Computed values

## B substituting for Si at the Σ5 (310)[001] symmetric tilt grain boundary in diamond-cubic Si, substituting for Si 1.0 Å from the boundary plane, charge -1, one solute atom per 0.94 nm²
r2SCAN results
remark: not checked against measurements; no finite-size charge correction
segregation energy ΔE_seg from a bulk Si substitutional site (negative if bound): -0.01 eV